We ran RPBE//rev-vdW-DF2 on the reaction cyclo[C(C(C)(CH2))CHCHC(CO)CHCH]* → cyclo[C(C(C)(CH2))CHCHCCHCH]* + CO* on Ru(10-11) (remark: not checked against measurements) and found that its reaction energy with each species adsorbed separately is -0.12 eV. We ran rev-vdW-DF2//r²SCAN+rVV10 on the etch step *MoO2 + *O → MoO3(g) (the Mo is an adatom, and takes O from the terrace) on Mo(110) at a terrace loading of 3.6 O/nm² (in-plane supercell area: 1.12 nm2) (remark: not checked against measurements; its electronic state is in doubt) and found that its net reaction energy after product desorption is 6.86 eV, its ΔE_rxn before desorption of the products is 0.99 eV, its energy of the desorbed gaseous product relative to its adsorbed state is 5.87 eV, its energy change to the adsorbed product in its lowest-energy binding mode found is 0.65 eV and its negative of the adsorption energy of the gaseous product in its most stable adsorbed form found is 6.21 eV.